r2SCAN+rVV10 predicts that the reaction N-GaMe2* + NH3 + NH3 → N-GaMe(NH2)* + CH4 + NH3 (co-reactant's ligand exchange; following N-H* + GaMe3 → N-GaMe2* + CH4; the grafted Ga is bonded to one N and one NH2 of the surface) on β-Si3N4(0001) with 6.0 NH2 and 6.0 NH per nm² (1.50 nm² cell) (remark: other bonds change too) has an E_HOMO − E_vac of the slab after the reaction step with any gaseous product removed of -4.31 eV, an E_LUMO − E_vac of the slab after reaction, with any gaseous byproduct removed of -0.73 eV and a Δμ⊥ per cell after the step vs. the surface before it (positive outward, any gas product removed) of 0.26 e Å. ωB97M-V/C-PCM//B3LYP-D4 predicts that acid hydrolysis of the Sn–O bond in the SnO2 cluster model Sn(OH)3-OSn(OH)3 by aqueous H3O⁺ (6 further explicit waters, etchant at 1 mol/L, hydrolysis) (remark: this method missed its lab check; the change with temperature is unreliable; the metal has fewer neighbors than in many solids, so may react far more easily than its film; the metal may hold too few waters; ωB97M-V's barriers on metals are below measured ones; forms with a further bridge, which can be much lower, were left out) has a log10(k_Eyring/s⁻¹) per bond at 80 °C with 1 mol/L etchant of 1.6 and a log10(k_Eyring/s⁻¹) per bond at 160 °C with 1 mol/L etchant of 3.6. r2SCAN meta-GGA predicts that substitutional Be on the Ga site at the As core of the vacancy Frank partial in GaAs [No. 216] (Burgers vector 1/3⟨111⟩, line along ⟨110⟩, fault plane (111), lowest core structure found, one defect per 16.0 Å of line) has a shortest interatomic distance to Be at the core in charge state -1 of 2.23 Å, a q_Löwdin(Be) at the dislocation core, defect charge q = -1 of 1.37 e, a distance from the dislocation core center to the most stable site, q = -1 of 5.2 Å and an excess Voronoi cell volume in the defect-free core at its preferred segregation site (charge state -1) of -2.4 %. RPBE//r2SCAN+rVV10 gives the etch step *Al + *NH2 + HBr(g) → *Al-Br + NH3(g) (HBr turning NH2 into NH3; once the site has reacted with 1 HBr) on AlN(10-10), with one F on each top Al and one H on each top N (0.93 nm² cell) (remark: not checked against measurements; a higher saddle may lie on the way; a lower path may exist; includes the relief of any strain from the step before; the reference surface relaxed to a lower form; the saddle covers only a later part of the step) an Ea (from the adsorbed state) of 3.20 eV and a transition state energy ETS referenced to the free reactants of 3.26 eV.